Simulation summary

crystal  case  method  remark  result
silylated SiO2 (α-cristobalite, (101) face) with 2.4 –OSi(CH₃)₃ and 2.4 residual OH per nm²  surface Si atom (bonded to 4 O; 4.3 Å below the surface's top heavy atom; one of 4 alike)  HSE06 ΔSCF on r²SCAN+rVV10 geometries  its lab check passed, but had no case like this; one of several forms of this termination  Si 2p3/2 core-electron binding energy (CEBE) relative to vacuum after calibration to a single measured line 107.74 eV; XPS chemical shift of Si 2p3/2 from the substrate component -0.12 eV
bare Si(100), with buckled dimers (p(2×2))  surface Si atom (bonded to 3 Si, and to N of the adsorbate; 0.2 Å below the adsorbate-free surface's top heavy atom) beside reacted SiH3(NMe2) (split into SiH3 (on Si) and C2H6N (on Si)), coverage 0.85 per nm²  HSE06 ΔSCF on r²SCAN+rVV10 geometries  its lab check passed, but had no case like this; other products may be lower  Si 2p3/2 binding energy (referenced to the vacuum level of the adsorbate-free surface, calibrated to one measured line) 104.94 eV; XPS chemical shift of Si 2p3/2 from the substrate component 0.64 eV
adsorbate-free β-Si3N4(0001)  surface Si atom (bonded to 3 N, and to Cl of the adsorbate; 0.3 Å below the adsorbate-free surface's top heavy atom) beside reacted SiCl4 (split into Cl3Si (on N and Si) and Cl (on Si)), coverage 0.67 × 10¹⁴ cm⁻²  PBEsol ΔSCF on r²SCAN+rVV10 geometries  its lab check passed, but had no case like this; the surface is metastable, as it has a lower form; other products may be lower  Si 2p3/2 binding energy (referenced to the vacuum level of the adsorbate-free surface, calibrated to one measured line) 107.20 eV; XPS chemical shift of Si 2p3/2 from the substrate component 0.48 eV
clean NiSi(010) surface (indexed in Pnma with b as the shortest axis)  surface Si atom (bonded to 4 Ni, and to O of the adsorbate; level with the adsorbate-free surface's top heavy atom) beside intact adsorbed O2, coverage 0.89 × 10¹⁴ cm⁻²  RPBE ΔSCF on r²SCAN+rVV10 geometries  its lab check passed, but had no case like this; the thin slab distorts; the surface is metastable, as it has a lower form; at best metastable, as a reacted form is lower  Fermi-referenced Si 2p3/2 XPS binding energy calibrated to a single measured peak 99.68 eV; XPS chemical shift of Si 2p3/2 from the substrate component 0.00 eV
hydroxylated α-Al2O3(0001), with 15.3 bridging OH per nm²  Si atom (in C3H7Cl2Si; bonded to C and 2 Cl, and to O of the surface) of the adsorbed product of the step O-H* + Si(nPr)Cl3 → O-Si(nPr)Cl2* + HCl, coverage 0.73 per nm²  HSE06 ΔSCF on r²SCAN+rVV10 geometries  its lab check passed, but had no case like this; the product may have lower forms  Si 2p3/2 binding energy (referenced to the vacuum level of the adsorbate-free surface, calibrated to one measured line) 106.63 eV
amorphous HfO2 with 6.7 OH per nm²  Si atom (bonded to 4 Cl, and to 2 O of the surface) of intact adsorbed SiCl4, coverage 0.84 per nm²  r²SCAN ΔSCF on r²SCAN+rVV10 geometries  its lab check passed, but had no case like this; one small patch, and a learned potential made the glass; at best metastable, as a reacted form is lower  Si 2p3/2 binding energy (referenced to the vacuum level of the adsorbate-free surface, calibrated to one measured line) 107.71 eV
clean Co(0001)  Si atom (in C3H7ClSi; bonded to C and Cl, and to 2 Co of the surface) of reacted Si(nPr)Cl3 (split into C3H7ClSi (on Co) and 2 × Cl (on Co)), coverage 1.19 × 10¹⁴ cm⁻²  r²SCAN ΔSCF on r²SCAN+rVV10 geometries  its lab check passed, but had no case like this; other products may be lower  Fermi-referenced Si 2p3/2 XPS binding energy calibrated to a single measured peak 99.73 eV
Ru(0001) with a quarter monolayer of atomic oxygen adsorbed at hcp hollows in a (2×2) arrangement  Si atom (bonded to 3 H, and to 3 Ru of the surface) of intact adsorbed SiH3, coverage 0.99 × 10¹⁴ cm⁻²  PBEsol ΔSCF on r²SCAN+rVV10 geometries  its lab check passed, but had no case like this; at best metastable, as a reacted form is lower  Fermi-referenced Si 2p3/2 XPS binding energy calibrated to a single measured peak 99.47 eV